DFT results

Within r²SCAN, V8GaC4 (space group P-1) is found to have a unit cell dimension a of 2.862 angstrom, a lattice parameter b of 7.014 angstrom and a unit-cell edge length c of 7.564 angstrom.
Within r²SCAN, iridium gold telluride (Ir2AuTe4) (space group Fd-3m) is found to have a unit cell dimension a of 11.25 angstrom.